Calculated properties

Formula & Space group & Method & Remark & Energy of mixing from Mo4Co3 and Nb4Co3 in the P6/mmm structure [meV/atom] \\
\hline
Nb2Mo2Co3 & P3m1 & DFT (LDA) & doubtful: it includes the strain energy of another functional's geometry & -18.94 \\